| Crystal | Symmetry | observed | Functional | Remark | Result |
|---|---|---|---|---|---|
| AgB4O6F | C2 | - | HSE06 | - | optical permittivity ε<sub>opt</sub> 2.43; n 1.56; double refraction 0.159; reflectivity below the band gap 0.048; clamped-ion polarisability 10.7 Å³ per formula unit |
| monoclinic vanadium selenide (VSe<sub>4</sub>) | C2/c, monoclinic | - | r2SCAN+rVV10 and HSE06 | - | optical permittivity ε<sub>opt</sub> 7.89; lattice contribution to the static dielectric constant 0.33; n 2.81; double refraction 0.656; reflectivity below the band gap 0.226; clamped-ion polarisability 20.3 Å³ per formula unit |
| orthorhombic SrGeOS<sub>2</sub> | P2<sub>1</sub>2<sub>1</sub>2<sub>1</sub>, orthorhombic | - | HSE06 | - | optical permittivity ε<sub>opt</sub> 3.80; n 1.95; double refraction 0.122; reflectivity below the band gap 0.104; clamped-ion polarisability 13.4 Å³ per formula unit |
| SrSn3S4 | Pm | - | HSE06 | - | optical permittivity ε<sub>opt</sub> 10.4; n 3.23; double refraction 0.354; reflectivity below the band gap 0.278; clamped-ion polarisability 36.1 Å³ per formula unit |
| chalcopyrite CuGaS<sub>2</sub> | - | electronic permittivity 6.15 (298 K), refractive index 2.67 (chalcopyrite), size of the birefringence 0.0057 (ne < no) | r2SCAN | - | optical permittivity ε<sub>opt</sub> 7.43; lattice contribution to the static dielectric constant 2.33; n 2.73; double refraction 0.007; reflectivity below the band gap 0.215; clamped-ion polarisability 12.1 Å³ per formula unit |
| Ba2PtSnO6 | R-3m | - | r2SCAN | has imaginary modes | optical permittivity ε<sub>opt</sub> 5.15; n 2.27; double refraction 0.188; reflectivity below the band gap 0.151; clamped-ion polarisability 20.2 Å³ per formula unit; highest infrared-active longitudinal optical mode frequency 782 cm-1 |
| Sr2Sb2O2Te3 | C2/m | - | r2SCAN and r2SCAN+rVV10 | - | optical permittivity ε<sub>opt</sub> 14.6; lattice contribution to the static dielectric constant 64.4; n 3.82; double refraction 2.281; reflectivity below the band gap 0.343; clamped-ion polarisability 47.4 Å³ per formula unit |
| monoclinic ZnH<sub>4</sub>C<sub>4</sub>O<sub>4</sub> | C2/c, monoclinic | - | r2SCAN | - | optical permittivity ε<sub>opt</sub> 2.47; lattice contribution to the static dielectric constant 1.40; n 1.57; double refraction 0.140; reflectivity below the band gap 0.049; clamped-ion polarisability 10.5 Å³ per formula unit |
| monoclinic lanthanum silver oxide (LaAg<sub>2</sub>O<sub>4</sub>) | C2/c, monoclinic | - | HSE06 | - | optical permittivity ε<sub>opt</sub> 6.88; n 2.62; double refraction 0.428; reflectivity below the band gap 0.201; clamped-ion polarisability 15.3 Å³ per formula unit |
| orthorhombic barium calcium gallium oxide (BaCaGa<sub>4</sub>O<sub>8</sub>) | Imm2, orthorhombic | - | r2SCAN | - | optical permittivity ε<sub>opt</sub> 3.32; lattice contribution to the static dielectric constant 8.01; n 1.82; double refraction 0.043; reflectivity below the band gap 0.085; clamped-ion polarisability 20.3 Å³ per formula unit |
| CsAs4F13 | I-4 | - | r2SCAN | - | optical permittivity ε<sub>opt</sub> 2.27; lattice contribution to the static dielectric constant 7.48; n 1.51; double refraction 0.020; reflectivity below the band gap 0.041; clamped-ion polarisability 21.7 Å³ per formula unit |
| HgGeSe | P3m1 | - | HSE06 | - | optical permittivity ε<sub>opt</sub> 10.9; n 3.31; double refraction 0.164; reflectivity below the band gap 0.287; clamped-ion polarisability 15.0 Å³ per formula unit |
| monoclinic hafnium iodide (HfI<sub>4</sub>) | C2/c, monoclinic | - | HSE06 | - | optical permittivity ε<sub>opt</sub> 4.57; n 2.14; double refraction 0.113; reflectivity below the band gap 0.132; clamped-ion polarisability 26.2 Å³ per formula unit |
| triclinic yttrium cobalt bromide (Y<sub>6</sub>CoBr<sub>10</sub>) | P-1, triclinic | - | r2SCAN+rVV10 and HSE06 | - | optical permittivity ε<sub>opt</sub> 5.13; lattice contribution to the static dielectric constant 3.29; n 2.27; double refraction 0.191; reflectivity below the band gap 0.150; clamped-ion polarisability 70.9 Å³ per formula unit |
| monoclinic lanthanum bismuth oxide (LaBiO<sub>3</sub>) | C2/c, monoclinic | - | HSE06 | - | optical permittivity ε<sub>opt</sub> 3.93; n 1.98; double refraction 0.097; reflectivity below the band gap 0.108; clamped-ion polarisability 11.3 Å³ per formula unit |
| orthorhombic Ag<sub>2</sub>MnGeSe<sub>4</sub> | Pmn2<sub>1</sub>, orthorhombic | - | r2SCAN+rVV10 and PBEsol+U | - | optical permittivity ε<sub>opt</sub> 9.30; lattice contribution to the static dielectric constant 2.17; n 3.05; double refraction 0.055; reflectivity below the band gap 0.256; clamped-ion polarisability 35.1 Å³ per formula unit |